We ran r²SCAN-D4//PBE0-D3(BJ) on the gas-phase reaction Sn(NMe2)4 + NH3 → Sn(NH2)(NMe2)3 + HNMe2 (remark: not checked against measurements; the barrier from the reactants' complex may be much higher) and found that its one-step enthalpic barrier at 298 K, measured from the isolated reactants is 17.5 kJ/mol.
When the reaction SiCl3N(C(CH3)(NCH3))(CH3)* → SiCl2N(C(CH3)(NCH3))(CH3)* + Cl* on Si-terminated CoSi2(111) is calculated with r²SCAN+rVV10//rev-vdW-DF2 (remark: not checked against measurements; a lower, chelated state may have been missed), the ΔE_rxn (species adsorbed separately) is -1.78 eV.
We ran HSE06 on r²SCAN+rVV10 geometries on the antipolar Pbca phase of ZrO2 with Y and Mo substituted on 12.5% and 6.25% of the cation sites, respectively (zero stress, one Zr26Y4Mo2O64 special quasirandom structure (SQS)) (remark: not checked against measurements) and found that its E_HOMO − E_HOMO(polar Pca2_1 phase), anion-aligned is -0.10 eV and its ΔE_CBM vs polar Pca21 phase (anion alignment) is -0.08 eV.
We ran r2SCAN on a substitutional Ge dopant paired with a Si self-interstitial in c-Si (q = +2, C2v) and found that its ⟨d(Si–Si)⟩ over 4 Si neighbors of the defect Si (64-site cell, single k-point) is 2.457 angstrom and its total spin moment m_spin is 0 μB.
We ran DD-RSH-CAM on interstitial B in YAl3N4 (space group Cm) (alloy with ordered site occupancies) (remark: a charge may not be stable; a lower state may be missing; this method missed its lab check) and found that its lowest stable charge state is -2 e.
When Au (space group Fm-3m) (fully relaxed (001)[100] shear deformation) is calculated with r2SCAN, the energy increase ΔE relative to the unsheared crystal at 1.4% shear strain is 0.2 meV/atom, the energy increase ΔE relative to the unsheared crystal at 3.5% shear strain is 1.6 meV/atom, the energy increase ΔE relative to the unsheared crystal at 4.4% shear strain is 2.3 meV/atom, the energy increase ΔE relative to the unsheared crystal at 5.2% shear strain is 3.2 meV/atom, the energy increase ΔE relative to the unsheared crystal at 5.9% shear strain is 3.9 meV/atom and the energy increase ΔE relative to the unsheared crystal at 6.5% shear strain is 4.4 meV/atom.
We ran harmonic transition-state theory on r²SCAN+rVV10//rev-vdW-DF2 on the reaction CCCC* → 2 C2* on Ru/Si-terminated CsCl-type RuSi(110) (remark: the same calculation in rev-vdW-DF2 missed its lab check on barriers; the surface itself rearranges) and found that its log₁₀ of the forward rate constant k_f (s⁻¹) at 200 °C is -0.7, its log₁₀ of the forward rate constant k_f (s⁻¹) at 300 °C is 1.7 and its log₁₀ of the forward rate constant k_f (s⁻¹) at 400 °C is 3.4.
We ran B2GP-PLYP-D3(BJ)//ωB97X-D3(BJ) on the gas-phase dissociation RhMeCl → RhMe + Cl (remark: not checked against measurements; a ground state's spin is unsure) and found that its bond dissociation energy at 0 K is 3.29 eV.